Relaxed structures from a DFT study of Ni at the (21-31) twin boundary in hcp Ru

They can include metastable forms and reference structures, such as a clean host or a free molecule. Learned potentials proposed many of the starting structures, and made any amorphous part.

A periodic cell (NiRu167), relaxed in r2SCAN with the first 24 atoms held:
168
Lattice="8.6692 6.1701 0 -6.474 6.1701 0 0 0 24.8674" pbc="T T T"
Ru -2.416 6.273 0.571
Ru 2.632 6.273 0.571
Ru 7.68 6.273 0.571
Ru -1.919 2.56 0.914
Ru 3.129 2.56 0.914
Ru 1.702 8.73 0.914
Ru -0.534 4.715 1.592
Ru 4.514 4.715 1.592
Ru 3.087 10.885 1.592
Ru 0.551 2.303 1.689
Ru -0.875 8.473 1.689
Ru 4.173 8.473 1.689
Ru -2.361 2.955 23.524
Ru 2.687 2.955 23.524
Ru -3.431 5.287 23.465
Ru 1.617 5.287 23.465
Ru 6.665 5.287 23.465
Ru 1.261 9.125 23.524
Ru 0.234 3.251 24.295
Ru -1.192 9.421 24.295
Ru 3.856 9.421 24.295
Ru -5.105 6.892 24.648
Ru -0.057 6.892 24.648
Ru 4.99 6.892 24.648
Ru -3.016 4.411 2.406
Ru 2.032 4.411 2.406
Ru 0.605 10.581 2.406
Ru -4.115 6.793 2.516
Ru 0.933 6.793 2.515
Ru 5.981 6.793 2.516
Ru -0.159 0.361 3.265
Ru -1.585 6.531 3.265
Ru 3.462 6.531 3.265
Ru -1.243 2.757 3.481
Ru 3.805 2.757 3.481
Ru 2.378 8.927 3.481
Ru 1.277 2.464 4.165
Ru -0.15 8.634 4.165
Ru 4.898 8.633 4.164
Ru -4.862 4.867 4.262
Ru 0.186 4.867 4.263
Ru 5.233 4.867 4.263
Ru -2.339 4.578 5
Ru 2.709 4.578 4.999
Ru 1.283 10.748 4.999
Ru -3.405 6.975 5.144
Ru 1.643 6.974 5.143
Ru 6.691 6.974 5.143
Ru 0.544 0.514 5.864
Ru -0.883 6.684 5.864
Ru 4.165 6.683 5.864
Ru -0.532 2.934 6.029
Ru -1.959 9.104 6.028
Ru 3.089 9.104 6.027
Ru 1.997 2.623 6.743
Ru 0.571 8.792 6.741
Ru 5.619 8.793 6.74
Ru -4.133 5.043 6.889
Ru 0.914 5.042 6.889
Ru 5.962 5.041 6.889
Ru -1.608 4.758 7.639
Ru 3.439 4.756 7.64
Ru 2.013 10.928 7.638
Ru 2.385 7.15 7.768
Ru -2.663 7.152 7.769
Ru 7.434 7.152 7.768
Ru -5.195 6.857 8.487
Ru -0.148 6.855 8.488
Ru 4.901 6.856 8.486
Ru 0.19 3.104 8.611
Ru -1.235 9.273 8.607
Ru 3.813 9.274 8.604
Ru -2.306 2.808 9.29
Ru 2.736 2.809 9.296
Ru 1.316 8.977 9.29
Ru -3.443 5.188 9.54
Ru 1.605 5.188 9.545
Ru 6.656 5.19 9.54
Ru -0.928 4.904 10.271
Ru 4.122 4.902 10.269
Ru 2.693 11.076 10.271
Ru -0.539 1.124 10.367
Ru -1.964 7.288 10.372
Ru 3.083 7.288 10.368
Ru -4.472 7.069 11.04
Ru 0.575 7.063 11.041
Ru 5.625 7.063 11.035
Ru 0.928 3.243 11.118
Ru -0.489 9.399 11.096
Ru 4.556 9.397 11.09
Ru -1.662 2.924 11.881
Ru 3.387 2.925 11.869
Ru 1.966 9.097 11.865
Ru -2.802 5.44 12.229
Ru 2.249 5.455 12.215
Ru 7.299 5.472 12.232
Ru -5.476 6.059 13.008
Ru -0.437 6.052 13.013
Ru 4.612 6.058 13.005
Ru 0.505 3.561 13.409
Ru -0.924 9.776 13.354
Ru 4.141 9.771 13.357
Ru -0.889 1.451 14.036
Ru -2.313 7.627 14.03
Ru 2.721 7.607 14.029
Ru -1.948 3.866 14.15
Ru 3.082 3.869 14.127
Ru 1.661 10.033 14.126
Ru 0.167 7.929 14.837
Ru 5.211 7.921 14.839
Ru 1.595 1.756 14.861
Ru -3.779 5.547 14.947
Ru 1.266 5.543 14.945
Ru 6.315 5.543 14.947
Ru -1.265 5.797 15.697
Ru 3.784 5.811 15.697
Ru 2.357 11.982 15.699
Ni -0.178 3.412 15.942
Ru -1.605 9.587 15.919
Ru 3.449 9.588 15.919
Ru -2.692 3.723 16.583
Ru 2.345 3.692 16.593
Ru 0.926 9.88 16.595
Ru -3.028 7.476 16.688
Ru 2.016 7.473 16.692
Ru 7.062 7.485 16.688
Ru 0.929 1.603 17.416
Ru -0.505 7.766 17.427
Ru 4.538 7.77 17.431
Ru -4.494 5.37 17.576
Ru 0.553 5.361 17.566
Ru 5.613 5.385 17.566
Ru -1.965 5.657 18.291
Ru 3.086 5.661 18.288
Ru 1.654 11.834 18.294
Ru -0.887 3.238 18.452
Ru 4.152 3.24 18.453
Ru 2.734 9.411 18.458
Ru -3.422 3.551 19.167
Ru 1.624 3.553 19.167
Ru 0.2 9.72 19.165
Ru -3.766 7.303 19.313
Ru 1.28 7.29 19.304
Ru 6.332 7.305 19.316
Ru 0.182 1.418 20.067
Ru -1.248 7.592 20.065
Ru 3.8 7.586 20.068
Ru -5.238 5.197 20.192
Ru -0.187 5.196 20.196
Ru 4.859 5.197 20.195
Ru -2.705 5.493 20.912
Ru 2.343 5.49 20.912
Ru 7.39 5.491 20.913
Ru -1.613 3.078 21.017
Ru 3.429 3.076 21.029
Ru 2.004 9.245 21.033
Ru 0.883 3.371 21.717
Ru -0.545 9.54 21.716
Ru 4.506 9.541 21.713
Ru -4.457 7.162 21.968
Ru 0.591 7.162 21.965
Ru 5.638 7.16 21.967
Ru -0.5 1.279 22.693
Ru -1.925 7.447 22.695
Ru 3.122 7.447 22.696
Ru -0.889 5.059 22.796
Ru 4.161 5.061 22.795
Ru 2.734 11.23 22.794

A periodic cell (NiRu167), relaxed in r2SCAN with the first 24 atoms held:
168
Lattice="8.6692 6.1701 0 -6.474 6.1701 0 0 0 24.8674" pbc="T T T"
Ru -2.416 6.273 0.571
Ru 2.632 6.273 0.571
Ru 7.68 6.273 0.571
Ru -1.919 2.56 0.914
Ru 3.129 2.56 0.914
Ru 1.702 8.73 0.914
Ru -0.534 4.715 1.592
Ru 4.514 4.715 1.592
Ru 3.087 10.885 1.592
Ru 0.551 2.303 1.689
Ru -0.875 8.473 1.689
Ru 4.173 8.473 1.689
Ru -2.361 2.955 23.524
Ru 2.687 2.955 23.524
Ru -3.431 5.287 23.465
Ru 1.617 5.287 23.465
Ru 6.665 5.287 23.465
Ru 1.261 9.125 23.524
Ru 0.234 3.251 24.295
Ru -1.192 9.421 24.295
Ru 3.856 9.421 24.295
Ru -5.105 6.892 24.648
Ru -0.057 6.892 24.648
Ru 4.99 6.892 24.648
Ru -3.017 4.412 2.406
Ru 2.03 4.412 2.405
Ru 0.604 10.581 2.405
Ru -4.116 6.793 2.515
Ru 0.932 6.793 2.515
Ru 5.979 6.793 2.515
Ru -0.161 0.362 3.265
Ru -1.587 6.532 3.265
Ru 3.46 6.531 3.264
Ru -1.246 2.757 3.48
Ru 3.803 2.757 3.48
Ru 2.376 8.927 3.481
Ru 1.274 2.463 4.164
Ru -0.153 8.634 4.165
Ru 4.895 8.634 4.165
Ru -4.865 4.867 4.262
Ru 0.183 4.868 4.263
Ru 5.23 4.869 4.262
Ru -2.342 4.578 4.999
Ru 2.705 4.579 4.999
Ru 1.279 10.748 5
Ru -3.407 6.974 5.141
Ru 1.64 6.976 5.143
Ru 6.688 6.975 5.142
Ru 0.54 0.514 5.862
Ru -0.886 6.684 5.865
Ru 4.161 6.685 5.863
Ru -0.536 2.936 6.027
Ru -1.963 9.105 6.026
Ru 3.085 9.105 6.027
Ru 1.994 2.623 6.739
Ru 0.566 8.794 6.741
Ru 5.615 8.794 6.74
Ru -4.138 5.043 6.89
Ru 0.908 5.043 6.89
Ru 5.957 5.043 6.887
Ru -1.611 4.758 7.642
Ru 3.432 4.76 7.638
Ru 2.007 10.926 7.638
Ru -2.667 7.152 7.767
Ru 2.378 7.152 7.768
Ru 7.427 7.15 7.765
Ru -5.199 6.857 8.485
Ru -0.152 6.857 8.494
Ru 4.894 6.859 8.486
Ru 0.184 3.103 8.601
Ru -1.242 9.277 8.603
Ru 3.803 9.274 8.604
Ru -2.317 2.805 9.289
Ru 2.728 2.816 9.285
Ru 1.305 8.971 9.299
Ru -3.445 5.19 9.54
Ru 1.592 5.194 9.545
Ru 6.647 5.189 9.537
Ru -0.93 4.914 10.277
Ru 4.107 4.911 10.272
Ru 2.687 11.072 10.269
Ru -0.544 1.12 10.366
Ru -1.97 7.296 10.358
Ru 3.066 7.293 10.372
Ru -4.475 7.064 11.04
Ru 5.615 7.066 11.033
Ru 0.929 3.229 11.091
Ru 0.544 7.055 11.065
Ru -0.504 9.4 11.087
Ru 4.549 9.403 11.092
Ru -1.662 2.931 11.867
Ru 3.381 2.933 11.859
Ru 1.943 9.089 11.875
Ru -2.766 5.482 12.224
Ru 2.225 5.478 12.215
Ru 7.29 5.46 12.218
Ru -5.483 6.057 13.003
Ru 4.605 6.058 13.007
Ni -0.439 5.973 13.09
Ru 4.14 9.773 13.347
Ru 0.542 3.559 13.37
Ru -0.917 9.777 13.353
Ru -0.886 1.449 14.028
Ru -2.298 7.605 13.979
Ru 2.732 7.629 14.029
Ru -1.952 3.875 14.117
Ru 3.092 3.864 14.116
Ru 1.663 10.043 14.121
Ru 1.604 1.748 14.829
Ru 0.167 7.915 14.825
Ru 5.223 7.929 14.836
Ru -3.77 5.545 14.944
Ru 1.284 5.527 14.929
Ru 6.316 5.548 14.945
Ru -1.244 5.809 15.682
Ru 3.787 5.812 15.693
Ru 2.367 11.98 15.695
Ru -0.17 3.412 15.917
Ru -1.601 9.589 15.915
Ru 3.451 9.586 15.912
Ru -2.693 3.706 16.592
Ru 2.355 3.712 16.593
Ru 0.923 9.866 16.581
Ru -3.025 7.476 16.681
Ru 2.022 7.473 16.696
Ru 7.067 7.473 16.692
Ru 0.923 1.594 17.429
Ru -0.5 7.764 17.423
Ru 4.543 7.765 17.427
Ru -4.487 5.368 17.57
Ru 0.561 5.37 17.573
Ru 5.608 5.365 17.568
Ru -1.962 5.659 18.279
Ru 3.082 5.66 18.292
Ru 1.657 11.828 18.29
Ru -0.886 3.238 18.456
Ru 4.162 3.238 18.456
Ru 2.733 9.408 18.451
Ru -3.418 3.552 19.167
Ru 1.631 3.55 19.166
Ru 0.203 9.719 19.167
Ru -3.758 7.302 19.311
Ru 1.286 7.303 19.317
Ru 6.335 7.303 19.317
Ru 0.187 1.417 20.066
Ru -1.24 7.588 20.064
Ru 3.808 7.588 20.066
Ru -5.233 5.196 20.193
Ru -0.187 5.194 20.19
Ru 4.862 5.195 20.194
Ru -2.702 5.49 20.912
Ru 2.346 5.49 20.912
Ru 7.394 5.49 20.911
Ru -1.615 3.074 21.032
Ru 3.433 3.073 21.032
Ru 2.007 9.244 21.032
Ru 0.883 3.37 21.717
Ru -0.543 9.539 21.716
Ru 4.505 9.541 21.716
Ru -4.455 7.161 21.968
Ru 0.593 7.16 21.968
Ru 5.64 7.16 21.967
Ru -0.498 1.277 22.696
Ru -1.925 7.446 22.696
Ru 3.123 7.446 22.697
Ru -0.887 5.06 22.795
Ru 4.161 5.059 22.794
Ru 2.734 11.23 22.795

A slab (NiRu167, net moment 9.1 μB), relaxed in r2SCAN with the first 24 atoms held:
168
Lattice="8.6692 6.1701 0 -6.474 6.1701 0 0 0 36.56" pbc="T T F"
Ru -3.426 5.297 16.71
Ru 1.621 5.297 16.71
Ru 6.669 5.297 16.71
Ru -2.357 2.965 16.772
Ru 2.691 2.965 16.772
Ru 1.265 9.135 16.772
Ru 0.242 3.263 17.549
Ru -1.184 9.433 17.549
Ru 3.864 9.433 17.549
Ru -5.107 6.9 17.895
Ru -0.059 6.9 17.895
Ru 4.989 6.9 17.895
Ru -2.416 6.271 18.692
Ru 2.632 6.271 18.692
Ru 7.679 6.271 18.692
Ru -1.924 2.556 19.03
Ru 3.123 2.556 19.03
Ru 1.697 8.726 19.03
Ru -0.541 4.71 19.712
Ru 4.506 4.71 19.712
Ru 3.08 10.88 19.712
Ru 0.541 2.297 19.809
Ru -0.885 8.467 19.809
Ru 4.162 8.467 19.809
Ru -5.607 5.982 6.497
Ru -0.56 5.982 6.497
Ru 4.488 5.981 6.497
Ru 0.576 3.576 6.623
Ru -0.851 9.746 6.623
Ru 4.197 9.746 6.623
Ru -1.929 3.941 7.256
Ru 3.119 3.941 7.256
Ru 1.692 10.111 7.256
Ru -0.891 1.531 7.42
Ru -2.317 7.701 7.42
Ru 2.73 7.701 7.42
Ru 1.646 1.752 8.11
Ru 0.22 7.923 8.11
Ru 5.267 7.923 8.11
Ru -3.785 5.565 8.198
Ru 1.263 5.565 8.198
Ru 6.31 5.565 8.198
Ru -1.262 5.819 8.944
Ru 3.785 5.819 8.944
Ru 2.359 11.989 8.944
Ru -0.165 3.411 9.081
Ru -1.591 9.581 9.081
Ru 3.457 9.581 9.081
Ru -2.7 3.725 9.815
Ru 2.347 3.725 9.815
Ru 0.921 9.895 9.815
Ru -3.04 7.487 9.978
Ru 2.008 7.486 9.978
Ru 7.055 7.486 9.978
Ru 0.909 1.616 10.702
Ru -0.517 7.786 10.702
Ru 4.53 7.786 10.702
Ru -4.491 5.386 10.828
Ru 0.556 5.386 10.828
Ru 5.604 5.386 10.828
Ru -1.967 5.671 11.559
Ru 3.081 5.671 11.559
Ru 1.655 11.841 11.559
Ru -0.89 3.261 11.707
Ru 4.158 3.261 11.707
Ru 2.732 9.431 11.707
Ru -3.419 3.568 12.402
Ru 1.629 3.568 12.402
Ru 0.202 9.738 12.402
Ru -3.765 7.316 12.572
Ru 1.283 7.316 12.572
Ru 6.331 7.316 12.572
Ru 0.184 1.429 13.315
Ru -1.242 7.599 13.315
Ru 3.806 7.599 13.315
Ru -5.232 5.205 13.444
Ru -0.184 5.205 13.444
Ru 4.863 5.205 13.444
Ru -2.7 5.505 14.168
Ru 2.347 5.504 14.168
Ru 7.395 5.505 14.168
Ru -1.617 3.084 14.281
Ru 3.43 3.084 14.281
Ru 2.004 9.254 14.281
Ru 0.881 3.383 14.972
Ru -0.545 9.553 14.972
Ru 4.503 9.552 14.972
Ru -4.456 7.173 15.224
Ru 0.592 7.173 15.223
Ru 5.639 7.173 15.223
Ru -0.496 1.285 15.956
Ru -0.884 5.07 16.049
Ru 4.163 5.07 16.049
Ru -1.922 7.455 15.956
Ru 3.125 7.455 15.956
Ru 2.737 11.24 16.049
Ru -3.024 4.407 20.518
Ru 2.024 4.407 20.519
Ru 0.597 10.577 20.519
Ru -4.125 6.786 20.628
Ru 0.923 6.786 20.629
Ru 5.971 6.785 20.627
Ru -0.17 0.355 21.377
Ru -1.595 6.526 21.377
Ru 3.453 6.525 21.377
Ru -1.254 2.749 21.593
Ru 3.794 2.749 21.593
Ru 2.368 8.918 21.593
Ru 1.265 2.455 22.278
Ru -0.16 8.624 22.278
Ru 4.887 8.624 22.277
Ru -4.869 4.861 22.371
Ru 0.177 4.861 22.368
Ru 5.226 4.862 22.369
Ru -2.346 4.566 23.112
Ru 2.7 4.566 23.113
Ru 1.276 10.736 23.111
Ru -3.41 6.969 23.26
Ru 1.637 6.968 23.262
Ru 6.686 6.969 23.261
Ru 0.539 0.504 23.981
Ru -0.886 6.672 23.983
Ru 4.16 6.674 23.98
Ru -0.54 2.927 24.151
Ru -1.964 9.094 24.151
Ru 3.083 9.096 24.151
Ru 1.989 2.624 24.859
Ru 0.564 8.792 24.859
Ru 5.609 8.795 24.861
Ru -4.139 5.031 24.991
Ru 0.914 5.033 25.007
Ru 5.959 5.031 24.991
Ru -1.615 4.743 25.732
Ru 3.438 4.742 25.731
Ru 2.01 10.91 25.732
Ru -2.682 7.146 25.862
Ru 2.369 7.143 25.869
Ru 7.412 7.144 25.862
Ru -5.203 6.845 26.581
Ru 4.893 6.847 26.576
Ru -0.162 6.851 26.593
Ru 0.178 3.085 26.746
Ru -1.249 9.258 26.747
Ru 3.797 9.249 26.752
Ru -2.337 2.772 27.478
Ru 2.713 2.774 27.466
Ru 1.288 8.94 27.481
Ru -3.428 5.179 27.615
Ru 1.61 5.175 27.6
Ru 6.664 5.18 27.61
Ru -0.9 4.925 28.357
Ru 4.158 4.91 28.352
Ru 2.715 11.098 28.358
Ru -0.514 1.124 28.455
Ru -1.956 7.292 28.457
Ru 3.106 7.266 28.454
Ru -4.476 7.049 29.142
Ru 0.561 7.061 29.134
Ru 5.611 7.058 29.136
Ru 0.933 3.267 29.288
Ru -0.477 9.473 29.3
Ru 4.571 9.465 29.3
Ru -1.607 2.933 29.94
Ru 3.439 2.954 29.928
Ru 2.028 9.114 29.929
Ni 2.298 5.314 29.953
Ru -2.723 5.345 30.065
Ru 7.364 5.346 30.065

A slab (NiRu168, net moment 9.5 μB), relaxed in r2SCAN with the first 24 atoms held:
169
Lattice="8.6692 6.1701 0 -6.474 6.1701 0 0 0 36.56" pbc="T T F"
Ru -3.426 5.297 16.71
Ru 1.621 5.297 16.71
Ru 6.669 5.297 16.71
Ru -2.357 2.965 16.772
Ru 2.691 2.965 16.772
Ru 1.265 9.135 16.772
Ru 0.242 3.263 17.549
Ru -1.184 9.433 17.549
Ru 3.864 9.433 17.549
Ru -5.107 6.9 17.895
Ru -0.059 6.9 17.895
Ru 4.989 6.9 17.895
Ru -2.416 6.271 18.692
Ru 2.632 6.271 18.692
Ru 7.679 6.271 18.692
Ru -1.924 2.556 19.03
Ru 3.123 2.556 19.03
Ru 1.697 8.726 19.03
Ru -0.541 4.71 19.712
Ru 4.506 4.71 19.712
Ru 3.08 10.88 19.712
Ru 0.541 2.297 19.809
Ru -0.885 8.467 19.809
Ru 4.162 8.467 19.809
Ni 1.978 5.685 5.933
Ru -5.611 5.983 6.489
Ru -0.528 5.982 6.484
Ru 4.475 6.013 6.452
Ru 0.577 3.624 6.609
Ru 4.194 9.749 6.623
Ru -0.852 9.754 6.624
Ru 3.094 3.903 7.235
Ru -1.925 3.939 7.252
Ru 1.695 10.102 7.258
Ru -0.89 1.528 7.418
Ru -2.308 7.692 7.415
Ru 2.721 7.687 7.383
Ru 1.646 1.764 8.095
Ru 0.213 7.93 8.114
Ru 5.261 7.916 8.099
Ru -3.786 5.567 8.198
Ru 6.323 5.561 8.206
Ru 1.243 5.564 8.254
Ru -1.272 5.819 8.95
Ru 3.796 5.82 8.931
Ru 2.358 11.989 8.942
Ru -0.169 3.415 9.087
Ru -1.591 9.584 9.085
Ru 3.46 9.59 9.093
Ru -2.7 3.728 9.812
Ru 2.352 3.724 9.821
Ru 0.931 9.892 9.817
Ru -3.042 7.488 9.974
Ru 2.011 7.492 9.978
Ru 7.056 7.487 9.971
Ru 0.909 1.617 10.695
Ru -0.519 7.789 10.696
Ru 4.532 7.784 10.696
Ru -4.491 5.385 10.826
Ru 0.554 5.384 10.84
Ru 5.603 5.385 10.824
Ru -1.969 5.672 11.558
Ru 3.082 5.671 11.553
Ru 1.655 11.842 11.557
Ru -0.889 3.262 11.705
Ru 4.157 3.262 11.706
Ru 2.734 9.431 11.709
Ru -3.417 3.568 12.401
Ru 1.628 3.568 12.406
Ru 0.204 9.739 12.402
Ru -3.766 7.316 12.571
Ru 1.285 7.316 12.571
Ru 6.33 7.316 12.569
Ru 0.183 1.43 13.313
Ru -1.242 7.601 13.316
Ru 3.807 7.599 13.315
Ru -5.232 5.206 13.443
Ru 4.863 5.206 13.443
Ru -0.187 5.207 13.452
Ru -2.701 5.504 14.167
Ru 2.347 5.505 14.168
Ru 7.394 5.505 14.167
Ru -1.618 3.085 14.281
Ru 3.431 3.085 14.282
Ru 2.005 9.255 14.282
Ru 0.882 3.381 14.972
Ru -0.544 9.553 14.971
Ru 4.504 9.552 14.971
Ru -4.456 7.173 15.221
Ru 0.592 7.174 15.223
Ru 5.64 7.173 15.223
Ru -0.496 1.285 15.955
Ru -0.885 5.069 16.048
Ru 4.164 5.07 16.048
Ru -1.923 7.456 15.954
Ru 3.126 7.455 15.955
Ru 2.738 11.24 16.048
Ru -3.024 4.407 20.518
Ru 2.023 4.407 20.519
Ru 0.597 10.577 20.518
Ru -4.125 6.786 20.627
Ru 0.923 6.786 20.627
Ru 5.97 6.786 20.627
Ru -0.17 0.356 21.377
Ru -1.595 6.525 21.377
Ru 3.452 6.526 21.377
Ru -1.253 2.749 21.593
Ru 3.794 2.749 21.593
Ru 2.368 8.919 21.593
Ru 1.266 2.454 22.278
Ru -0.16 8.624 22.278
Ru 4.888 8.624 22.278
Ru -4.869 4.862 22.37
Ru 0.179 4.862 22.37
Ru 5.226 4.862 22.37
Ru -2.346 4.566 23.112
Ru 2.702 4.566 23.112
Ru 1.276 10.736 23.112
Ru -3.411 6.968 23.261
Ru 1.637 6.968 23.261
Ru 6.685 6.968 23.261
Ru 0.539 0.504 23.982
Ru -0.888 6.674 23.982
Ru 4.16 6.674 23.982
Ru -0.538 2.925 24.153
Ru -1.965 9.095 24.153
Ru 3.083 9.095 24.153
Ru 1.99 2.623 24.86
Ru 0.563 8.793 24.86
Ru 5.611 8.793 24.86
Ru -4.138 5.031 24.992
Ru 0.91 5.031 24.992
Ru 5.958 5.031 24.992
Ru -1.613 4.742 25.731
Ru 3.435 4.742 25.731
Ru 2.008 10.912 25.731
Ru -2.683 7.146 25.862
Ru 2.365 7.146 25.862
Ru 7.413 7.146 25.862
Ru -5.206 6.845 26.582
Ru -0.158 6.845 26.582
Ru 4.89 6.845 26.582
Ru 0.179 3.086 26.747
Ru -1.247 9.256 26.747
Ru 3.801 9.256 26.747
Ru -2.333 2.772 27.479
Ru 2.715 2.772 27.479
Ru 1.288 8.942 27.479
Ru -3.43 5.179 27.616
Ru 1.618 5.179 27.616
Ru 6.666 5.179 27.616
Ru -0.52 1.114 28.45
Ru -0.904 4.925 28.359
Ru 4.144 4.925 28.359
Ru -1.946 7.284 28.45
Ru 3.101 7.284 28.45
Ru 2.718 11.095 28.359
Ru -4.483 7.059 29.142
Ru 0.565 7.058 29.142
Ru 5.612 7.059 29.142
Ru 0.951 3.299 29.303
Ru -0.476 9.469 29.303
Ru 4.572 9.469 29.303
Ru -1.595 2.935 29.938
Ru 3.453 2.935 29.938
Ru 2.026 9.105 29.938
Ru -2.725 5.342 30.064
Ru 2.322 5.342 30.064
Ru 7.37 5.342 30.064

A slab (NiRu167, net moment 8.8 μB), relaxed in r2SCAN with the first 24 atoms held:
168
Lattice="8.6692 6.1701 0 -6.474 6.1701 0 0 0 36.56" pbc="T T F"
Ru -3.426 5.297 16.71
Ru 1.621 5.297 16.71
Ru 6.669 5.297 16.71
Ru -2.357 2.965 16.772
Ru 2.691 2.965 16.772
Ru 1.265 9.135 16.772
Ru 0.242 3.263 17.549
Ru -1.184 9.433 17.549
Ru 3.864 9.433 17.549
Ru -5.107 6.9 17.895
Ru -0.059 6.9 17.895
Ru 4.989 6.9 17.895
Ru -2.416 6.271 18.692
Ru 2.632 6.271 18.692
Ru 7.679 6.271 18.692
Ru -1.924 2.556 19.03
Ru 3.123 2.556 19.03
Ru 1.697 8.726 19.03
Ru -0.541 4.71 19.712
Ru 4.506 4.71 19.712
Ru 3.08 10.88 19.712
Ru 0.541 2.297 19.809
Ru -0.885 8.467 19.809
Ru 4.162 8.467 19.809
Ru -0.588 5.948 6.512
Ru -5.617 5.985 6.502
Ru 4.494 5.975 6.494
Ru -0.845 9.748 6.623
Ru 4.201 9.751 6.628
Ni 0.576 3.586 6.753
Ru -1.903 3.962 7.245
Ru 3.131 3.919 7.28
Ru 1.694 10.108 7.257
Ru -0.895 1.55 7.436
Ru -2.307 7.689 7.423
Ru 2.733 7.697 7.414
Ru 1.659 1.766 8.095
Ru 0.225 7.921 8.111
Ru 5.257 7.921 8.111
Ru -3.784 5.567 8.2
Ru 1.256 5.56 8.207
Ru 6.321 5.575 8.193
Ru 3.787 5.814 8.936
Ru 2.361 11.983 8.948
Ru -1.265 5.825 8.965
Ru -0.167 3.424 9.106
Ru -1.595 9.583 9.081
Ru 3.457 9.579 9.082
Ru -2.706 3.724 9.811
Ru 2.343 3.728 9.82
Ru 0.92 9.893 9.813
Ru -3.045 7.489 9.982
Ru 2.007 7.479 9.973
Ru 7.053 7.481 9.975
Ru 0.91 1.612 10.696
Ru -0.519 7.786 10.702
Ru 4.529 7.786 10.705
Ru -4.492 5.386 10.828
Ru 0.562 5.387 10.834
Ru 5.603 5.387 10.829
Ru -1.968 5.673 11.561
Ru 3.082 5.67 11.56
Ru 1.655 11.842 11.56
Ru -0.887 3.26 11.692
Ru 4.158 3.262 11.707
Ru 2.731 9.431 11.708
Ru -3.415 3.568 12.4
Ru 1.63 3.567 12.404
Ru 0.202 9.738 12.402
Ru -3.767 7.316 12.571
Ru 1.284 7.319 12.572
Ru 6.33 7.316 12.573
Ru 0.184 1.432 13.313
Ru -1.243 7.599 13.315
Ru 3.805 7.6 13.315
Ru -5.232 5.205 13.444
Ru -0.185 5.204 13.445
Ru 4.864 5.206 13.444
Ru -2.7 5.503 14.168
Ru 2.348 5.504 14.167
Ru 7.396 5.504 14.168
Ru -1.618 3.085 14.283
Ru 3.431 3.084 14.282
Ru 2.004 9.253 14.281
Ru 0.881 3.382 14.972
Ru -0.544 9.553 14.972
Ru 4.503 9.552 14.972
Ru -4.456 7.173 15.225
Ru 0.591 7.173 15.223
Ru 5.639 7.173 15.222
Ru -0.497 1.284 15.955
Ru -0.884 5.069 16.049
Ru 4.163 5.069 16.049
Ru -1.922 7.455 15.957
Ru 3.125 7.455 15.958
Ru 2.738 11.24 16.049
Ru -3.024 4.407 20.518
Ru 2.024 4.407 20.519
Ru 0.597 10.577 20.518
Ru -4.125 6.786 20.627
Ru 0.923 6.786 20.627
Ru 5.971 6.786 20.627
Ru -0.169 0.355 21.377
Ru -1.596 6.525 21.377
Ru 3.452 6.525 21.377
Ru -1.253 2.749 21.593
Ru 3.794 2.749 21.593
Ru 2.368 8.919 21.593
Ru 1.266 2.454 22.278
Ru -0.16 8.624 22.278
Ru 4.888 8.624 22.278
Ru -4.869 4.862 22.37
Ru 0.179 4.862 22.37
Ru 5.226 4.862 22.37
Ru -2.346 4.566 23.112
Ru 2.702 4.566 23.112
Ru 1.276 10.736 23.112
Ru -3.411 6.968 23.261
Ru 1.637 6.968 23.261
Ru 6.685 6.968 23.261
Ru 0.539 0.504 23.982
Ru -0.888 6.674 23.982
Ru 4.16 6.674 23.982
Ru -0.538 2.925 24.153
Ru -1.965 9.095 24.153
Ru 3.083 9.095 24.153
Ru 1.99 2.623 24.86
Ru 0.563 8.793 24.86
Ru 5.611 8.793 24.86
Ru -4.138 5.031 24.992
Ru 0.91 5.031 24.992
Ru 5.958 5.031 24.992
Ru -1.613 4.742 25.731
Ru 3.435 4.742 25.731
Ru 2.008 10.912 25.731
Ru -2.683 7.146 25.862
Ru 2.365 7.146 25.862
Ru 7.413 7.146 25.862
Ru -5.206 6.845 26.582
Ru -0.158 6.845 26.582
Ru 4.89 6.845 26.582
Ru 0.179 3.086 26.747
Ru -1.247 9.256 26.747
Ru 3.801 9.256 26.747
Ru -2.333 2.772 27.479
Ru 2.715 2.772 27.479
Ru 1.288 8.942 27.479
Ru -3.43 5.179 27.616
Ru 1.618 5.178 27.616
Ru 6.666 5.179 27.616
Ru -0.52 1.114 28.45
Ru -0.904 4.925 28.359
Ru 4.144 4.925 28.359
Ru -1.946 7.284 28.45
Ru 3.101 7.284 28.45
Ru 2.718 11.095 28.359
Ru -4.483 7.058 29.142
Ru 0.565 7.058 29.142
Ru 5.612 7.058 29.142
Ru 0.951 3.299 29.303
Ru -0.476 9.469 29.303
Ru 4.572 9.469 29.303
Ru -1.595 2.935 29.938
Ru 3.453 2.935 29.938
Ru 2.026 9.105 29.938
Ru -2.725 5.341 30.064
Ru 2.322 5.341 30.063
Ru 7.37 5.342 30.064
